| compound | system | method | remark | result |
|---|---|---|---|---|
| SiH3CH3 adsorbed on Si-terminated NbSi2(10-12) precovered with 5.2 I per nm² | 1.53 nm² cell | rev-vdW-DF2 | this method missed its lab check on clean surfaces; the surface itself rearranges; an adsorbed state may be short-lived | adsorption energy (negative if bound) -0.42 eV |
| CH3CHCHC(CH3)O adsorbed on Al/Cu-terminated θ-CuAl2 (101) slab | - | rev-vdW-DF2 | this method missed its lab check | adsorption energy (negative if bound) -1.79 eV; formation energy (against CH4(g), H2O(g) and H2(g)) 3.61 eV |
| AcOH adsorbed on the bare NiO(100) surface | undissociated, 0.73 molecules/nm² | RPBE-D3//r2SCAN+rVV10 | not checked against measurements; no Hubbard U; at best metastable, as a reacted form is lower in r2SCAN+rVV10 | adsorption energy (negative if bound) -0.98 eV |
| BCl3 adsorbed on a clean amorphous Al2O3 surface | undissociated, 0.90 molecules/nm² | ωB97M-V//r2SCAN+rVV10 | not checked against measurements; one small patch, and a learned potential made the glass; at best metastable, as a reacted form is lower in r2SCAN+rVV10; a bond of the surface opens | adsorption energy (negative if bound) -2.12 eV |
| CH3 adsorbed on the Mo(110) surface precovered with 2.9 × 10^14 (CH3)3CN/cm² | surface cell area 1.75 nm² | optB88-vdW//rev-vdW-DF2 | the same calculation in rev-vdW-DF2 missed its lab check on clean surfaces | adsorption energy (negative if bound) -2.47 eV |
| NH2 adsorbed on Ge(111)-(1×1)-H with monolayer H termination of the top Ge atoms | undissociated, 0.80 molecules/nm² | ωB97M-V//r2SCAN+rVV10 | not checked against measurements; at best metastable, as a reacted form is lower in r2SCAN+rVV10; a bond of the surface opens | adsorption energy (negative if bound) -0.83 eV |
| SiCl4 on Si-terminated tetragonal WSi2(112) with 6.4 preadsorbed Br atoms per nm² | surface cell area 1.24 nm² | optB88-vdW//rev-vdW-DF2 | the same calculation in rev-vdW-DF2 missed its lab check on clean surfaces; the surface itself rearranges; the layer rearranges into a lower form than its reference; the layer has a lower arrangement that the search missed | adsorption energy (negative if bound) -0.38 eV; change in adsorption energy from the clean surface (positive if weaker) 0.14 eV |
| Rh(CH2CHCH2)3 adsorbed on the Rh(211) surface precovered with 7.3 × 10^14 CO/cm² | surface cell area 1.78 nm² | rev-vdW-DF2 | this method missed its lab check on clean surfaces; an adsorbed state may be short-lived | adsorption energy (negative if bound) -2.52 eV |
| F adatom on Co/Si-terminated CoSi2(110) | - | r2SCAN+rVV10//rev-vdW-DF2 | the same calculation in rev-vdW-DF2 missed its lab check | adsorption energy (negative if bound) -4.98 eV; formation energy (against HF(g) and H2(g)) -1.30 eV |
| CoCl2 adsorbed on Co/Si-terminated CoSi(100) precovered with 6.8 CH3 per nm² | 1.17 nm² cell | RPBE//rev-vdW-DF2 | the same calculation in rev-vdW-DF2 missed its lab check on clean surfaces; the layer rearranges into a higher form than its reference, and a lower one may exist | adsorption energy (negative if bound) -0.87 eV; change in adsorption energy from the clean surface (positive if weaker) 1.73 eV |
| F* on Si-terminated IrSi(011), axes b < a < c, pre-covered by 5.1 F*/nm² | surface cell area 1.57 nm² | rev-vdW-DF2 | this method missed its lab check on clean surfaces; the surface itself rearranges; the layer rearranges into a higher form than its reference, and a lower one may exist; an adsorbed state may be short-lived | adsorption energy (negative if bound) -4.03 eV; change in adsorption energy from the clean surface (positive if weaker) 1.49 eV |
| GaMe3 adsorbed on GaN(10-10), with one NH2 on each top Ga and one H on each top N | undissociated, 1.01 molecules/nm² | RPBE-D3//r2SCAN+rVV10 | not checked against measurements | adsorption energy (negative if bound) -0.99 eV |
| RuCp2 adsorbed on α-cristobalite SiO2(101) with 4.9 OCH3 per nm² | undissociated, 0.61 molecules/nm² | RPBE-D3//r2SCAN+rVV10 | not checked against measurements; distant slab atoms move, so it may depend on the cell's size | adsorption energy (negative if bound) -0.55 eV |
| W(CO)6 on clean GaAs(110) | undissociated, 0.74 molecules/nm² | ωB97M-V//r2SCAN+rVV10 | the same calculation in r2SCAN+rVV10 missed its lab check | adsorption energy (negative if bound) -0.68 eV |
| AlH2(CH3) at Al-terminated ZrAl3(110) (D0₂₃ phase) | - | RPBE//rev-vdW-DF2 | the same calculation in rev-vdW-DF2 missed its lab check | adsorption energy (negative if bound) -1.76 eV; formation energy (against Al(s), CH4(g) and H2(g)) -0.21 eV |
| TiBr4 on Al-terminated Al3Ti(110) with a preadsorbed CH3 density of 7.1 × 10¹⁴ cm⁻² | surface cell area 1.4 nm² | optB88-vdW//rev-vdW-DF2 | the same calculation in rev-vdW-DF2 missed its lab check on clean surfaces; an adsorbed state may be short-lived; the layer has a lower arrangement that the search missed; the search may have missed a lower arrangement of the layer; the layer is metastable | adsorption energy (negative if bound) -0.59 eV |